First-principles data

Diffusion of the Al_Zn-Va_Zn complex in ZnO (path: the lowest for long-range travel within one plane, charge -1) was studied in r²SCAN (remark: a rival form or path lies close; not checked against measurements), where its activation volume for migration (positive when the barrier increases with pressure) equals -4.8 Å³, its dE_m/dε for in-plane biaxial strain, (001) plane (ε > 0 in tension) equals 86 meV/%, its smallest signed change in migration barrier per unit tensile strain over all orientations, uniaxial stress along [100] equals -25 meV/% and its (∂E_m/∂ε)_max over orientations, uniaxial stress along [100], tension positive equals 82 meV/%.

F migration by the vacancy mechanism in MgO (space group Fm-3m) (path: the lowest for long-range travel, on O's site, paired with a vacancy of O, charge +1) was studied in PBEsol (remark: a rival form or path lies close; not checked against measurements), where its activation volume for migration (positive when the barrier increases with pressure) equals 10.6 Å³, its rate of change of the diffusion barrier with equibiaxial tensile strain in the (001) plane, lowest value over orientations equals -164 meV/%, its highest slope of migration energy vs. tensile biaxial strain in the (001) plane among hop orientations equals -133 meV/%, its smallest signed change in migration barrier per unit tensile strain over all orientations, uniaxial stress along [110] equals -129 meV/% and its (∂E_m/∂ε)_max over orientations, uniaxial stress along [110], tension positive equals -24 meV/%.

As_i diffusion in HfSiO4 (space group I41/amd, No. 141) (path: the lowest for long-range travel along one line, charge -1) was studied in HSE06 (remark: a rival form or path lies close; not checked against measurements), where its activation volume for migration (positive when the barrier increases with pressure) equals 0.4 Å³, its dE_m/dε for in-plane biaxial strain, (001) plane (ε > 0 in tension) equals -118 meV/%, its smallest signed change in migration barrier per unit tensile strain over all orientations, uniaxial stress along [100] equals -140 meV/% and its (∂E_m/∂ε)_max over orientations, uniaxial stress along [100], tension positive equals 28 meV/%.

Within HSE06, Si migration by the vacancy mechanism in monoclinic ZrO2 (space group P21/c) (path: the lowest for long-range travel within one plane, on Zr's site, paired with a vacancy of Zr, charge -4) (remark: a rival form or path lies close; not checked against measurements) is found to have an activation volume for migration (positive when the barrier increases with pressure) of -11.9 Å³, a dE_m/dε for in-plane biaxial strain, (001) plane (ε > 0 in tension) of 117 meV/% and a slope of the hopping barrier versus tensile strain for uniaxial loading along [100] of -4 meV/%.

Cl migration by the interstitial mechanism in α-Al2O3 (space group R-3c) (path: the lowest for long-range travel, charge +1) was studied in HSE06 (remark: a rival form or path lies close; not checked against measurements), where its activation volume for migration (positive when the barrier increases with pressure) equals -1.3 Å³, its dE_m/dε for in-plane biaxial strain, (001) plane (ε > 0 in tension) equals 182 meV/%, its smallest signed change in migration barrier per unit tensile strain over all orientations, uniaxial stress along [100] equals -21 meV/% and its (∂E_m/∂ε)_max over orientations, uniaxial stress along [100], tension positive equals 173 meV/%.

Within r²SCAN, diffusion of the Cl_O-Va_O complex in cubic Y2O3 (path: the lowest for long-range travel, charge +3) (remark: a rival form or path lies close; not checked against measurements) is found to have an activation volume for migration (positive when the barrier increases with pressure) of 5.4 Å³, a rate of change of the diffusion barrier with equibiaxial tensile strain in the (001) plane, lowest value over orientations of -149 meV/%, a highest slope of migration energy vs. tensile biaxial strain in the (001) plane among hop orientations of 44 meV/%, a smallest signed change in migration barrier per unit tensile strain over all orientations, uniaxial stress along [110] of -107 meV/% and a (∂E_m/∂ε)_max over orientations, uniaxial stress along [110], tension positive of 21 meV/%.

Within PBEsol, Ar_i diffusion in HfZrO4 (space group Pc, No. 7) (an ordered alloy, path: the lowest for long-range travel along one line, charge 0) (remark: depends on the cell's size; a rival form or path lies close; not checked against measurements) is found to have an activation volume for migration (positive when the barrier increases with pressure) of -0.8 Å³, a dE_m/dε for in-plane biaxial strain, (001) plane (ε > 0 in tension) of 116 meV/% and a slope of the hopping barrier versus tensile strain for uniaxial loading along [100] of 56 meV/%.

Within HSE06, N_i diffusion in 4H-SiC (path: the lowest for long-range travel within one plane, charge -1) (remark: a rival form or path lies close; not checked against measurements) is found to have an activation volume for migration (positive when the barrier increases with pressure) of 1.2 Å³, a dE_m/dε for in-plane biaxial strain, (001) plane (ε > 0 in tension) of 28 meV/%, a smallest signed change in migration barrier per unit tensile strain over all orientations, uniaxial stress along [100] of -54 meV/% and a (∂E_m/∂ε)_max over orientations, uniaxial stress along [100], tension positive of 141 meV/%.

N_i diffusion in polar orthorhombic HfO2 (space group Pca21, No. 29) (path: the lowest for long-range travel along one line, charge -3) was studied in PBEsol (remark: depends on the cell's size; a rival form or path lies close; not checked against measurements), where its activation volume for migration (positive when the barrier increases with pressure) equals -1.8 Å³, its dE_m/dε for in-plane biaxial strain, (001) plane (ε > 0 in tension) equals 118 meV/% and its slope of the hopping barrier versus tensile strain for uniaxial loading along [100] equals 56 meV/%.

Diffusion of the Cu_Co-Va_Co complex in hcp Co (space group P63/mmc, No. 194) (path: the lowest for long-range travel) was studied in RPBE (remark: a rival form or path lies close; this method missed its lab check), where its activation volume for migration (positive when the barrier increases with pressure) equals 1.8 Å³, its dE_m/dε for in-plane biaxial strain, (001) plane (ε > 0 in tension) equals -52 meV/%, its smallest signed change in migration barrier per unit tensile strain over all orientations, uniaxial stress along [100] equals -41 meV/% and its (∂E_m/∂ε)_max over orientations, uniaxial stress along [100], tension positive equals 37 meV/%.

Within PBEsol, B migration by the interstitial mechanism in wurtzite GaN (space group P63mc) (path: the lowest for long-range travel within one plane, charge +1) (remark: a rival form or path lies close; not checked against measurements) is found to have an activation volume for migration (positive when the barrier increases with pressure) of -4.4 Å³, a dE_m/dε for in-plane biaxial strain, (001) plane (ε > 0 in tension) of 245 meV/%, a smallest signed change in migration barrier per unit tensile strain over all orientations, uniaxial stress along [100] of 45 meV/% and a (∂E_m/∂ε)_max over orientations, uniaxial stress along [100], tension positive of 157 meV/%.

Within r²SCAN, diffusion of the Au_Rh-Va_Rh complex in Rh (path: the lowest for long-range travel) (remark: the same calculation in PBEsol missed its lab check) is found to have an activation volume for migration (positive when the barrier increases with pressure) of 3.0 Å³, a rate of change of the diffusion barrier with equibiaxial tensile strain in the (111) plane, lowest value over orientations of -96 meV/%, a highest slope of migration energy vs. tensile biaxial strain in the (111) plane among hop orientations of -56 meV/%, a smallest signed change in migration barrier per unit tensile strain over all orientations, uniaxial stress along [100] of -132 meV/% and a (∂E_m/∂ε)_max over orientations, uniaxial stress along [100], tension positive of 42 meV/%.